{"compound": "Ga3AlMn3YO12", "space_group": "R-3", "method": "HSE06", "remark": "not the ground state", "K0 [GPa]": 224}
{"compound": "Rb2NaRhBr6", "space_group": "P-3m1", "method": "PET-MAD-S 1.6 (machine-learned potential)", "K0 [GPa]": 11}
{"compound": "Sn2GeTe3Se", "space_group": "Cm", "method": "PET-OMAD-S (machine-learned potential)", "K0 [GPa]": 36}
{"compound": "MnGeS4", "space_group": "C2/m", "method": "LDA", "remark": "doubtful: it relaxed to a cell whose proportions differ from the given one's by over 8%", "K0 [GPa]": 57}
{"compound": "InRhNbLi", "space_group": "F-43m", "method": "HSE06", "K0 [GPa]": 155}
{"compound": "Al3CuAg4", "space_group": "P2/m", "method": "EAM (force field)", "K0 [GPa]": 110}
{"compound": "In2Pd", "space_group": "I4/mcm", "method": "HSE06", "K0 [GPa]": 83}
{"compound": "fcc Ni", "method": "PBEsol", "K0 [GPa]": 228, "experiment": "bulk modulus = 176 GPa (fcc, polycrystal)"}
{"compound": "AlCuNi2", "space_group": "I4/mmm", "method": "MACE-MPA-0 (machine-learned potential)", "K0 [GPa]": 164}
{"compound": "Cu5Pt7", "space_group": "C2/m", "method": "MEAM (force field)", "K0 [GPa]": 208}
{"compound": "Sr4AsP3F4", "space_group": "Cm", "method": "PET-MAD-S 1.6 (machine-learned potential)", "K0 [GPa]": 58}
{"compound": "LaLuO3", "space_group": "P-6m2", "method": "r²SCAN", "K0 [GPa]": 112}
{"compound": "BiInRb2Br6", "space_group": "R3", "method": "PET-MAD-S 1.6 (machine-learned potential)", "K0 [GPa]": 14}
{"compound": "Al2Cu3Au", "space_group": "I41/amd", "method": "PET-OMat-S (machine-learned potential)", "K0 [GPa]": 125}
{"compound": "SnMgBaAs2", "space_group": "Cmc21", "method": "PET-OMat-S (machine-learned potential)", "K0 [GPa]": 29}
{"compound": "ordered Cd0.25Hg0.25Zn0.5Te", "space_group": "Cm", "method": "PET-OMat-S (machine-learned potential)", "K0 [GPa]": 37}
{"compound": "PdK2Te2", "space_group": "Immm", "method": "r²SCAN", "K0 [GPa]": 25}
{"compound": "Ag3Cu7", "space_group": "P4/mmm", "method": "PET-MAD-S 1.6 (machine-learned potential)", "K0 [GPa]": 117}
{"compound": "Fe10Si", "space_group": "C2/m", "method": "MACE-MPA-0 (machine-learned potential)", "K0 [GPa]": 197}
{"compound": "Zr5Se4", "space_group": "I4/m", "method": "MACE-MPA-0 (machine-learned potential)", "K0 [GPa]": 85}
{"compound": "Au2RhY", "space_group": "I4/mmm", "method": "PET-OMat-S (machine-learned potential)", "K0 [GPa]": 131}
{"compound": "ZnNiGeO4", "space_group": "Cmcm", "method": "PET-OMat-S (machine-learned potential)", "remark": "not the ground state", "K0 [GPa]": 136}
{"compound": "Nb2Ti3C4", "space_group": "C2/m", "method": "PBEsol", "K0 [GPa]": 228}
{"compound": "Nb2LaO6", "space_group": "C2/m", "method": "PBEsol", "K0 [GPa]": 134}